1. the product complex of the gas-phase protolysis Sc(Me-amd)3 + HCl → Sc(Me-amd)2Cl + HMe-amd, singlet; HMe-amd: N,N'-dimethylacetamidine, Me-amd: N,N'-dimethylacetamidinate: PW6B95-D3(BJ)//ωB97X-D3(BJ) (remark: not checked against measurements) ΔH(298 K) relative to separated reactants -149.3 kJ mol⁻¹
2. reactant complex of the gas-phase ligand exchange Pt(CH3)2(cod) + Al(C2H5)3 → Pt(C2H5)(CH3)(cod) + Al(C2H5)2(CH3), singlet; cod: 1,5-cyclooctadiene: r2SCAN-D4//ωB97X-D3(BJ) (remark: not checked against measurements) ΔH(298 K) relative to separated reactants -44.7 kJ mol⁻¹
3. reactant complex of the gas-phase ligand exchange Cu(dmap)2 + Al(CH3)2Cl → Cu(dmap)Cl + Al(dmap)(CH3)2, doublet; dmap: 1-dimethylamino-2-propoxide: r2SCAN-D4//ωB97X-D3(BJ) (remark: not checked against measurements) ΔH(298 K) relative to separated reactants -186.3 kJ mol⁻¹
4. reactant complex of the gas-phase oxidative addition Ir(hfac)(CO) + SiH2Cl2 → IrH(SiHCl2)(hfac)(CO), singlet; hfac: hexafluoroacetylacetonate: ωB97M-V//ωB97X-D3(BJ) (remark: not checked against measurements) ΔH(298 K) relative to separated reactants -124.8 kJ mol⁻¹
5. reactant complex (RC) for the ligand-exchange reaction RhH2Cl + SiH4 → RhH3 + SiH3Cl in the gas phase, singlet: PBE0-D3(BJ)//ωB97X-D3(BJ) (remark: not checked against measurements) ΔH(298 K) relative to separated reactants -144.7 kJ mol⁻¹
6. gas-phase pre-insertion complex of ScBr3 and SiF2 leading to Sc(SiBrF2)Br2, singlet: ωB97M-V//ωB97X-D3(BJ) (remark: not checked against measurements) ΔH(298 K) relative to separated reactants -109.2 kJ mol⁻¹
7. product complex of the gas-phase protolysis Ti(N(CH3)2)3Cp + N2H4 → Ti(N(CH3)2)2(NH2NH)Cp + HN(CH3)2, singlet: PBE0-D3(BJ)//ωB97X-D3(BJ) (remark: not checked against measurements) ΔH(298 K) relative to separated reactants -48.0 kJ mol⁻¹
8. product complex formed when Sc(N(CH3)2)3 is protonolyzed by N2H4 in the gas phase to Sc(N(CH3)2)2(NH2NH) and HN(CH3)2, singlet: r2SCAN-D4//ωB97X-D3(BJ) (remark: not checked against measurements) ΔH(298 K) relative to separated reactants -158.7 kJ mol⁻¹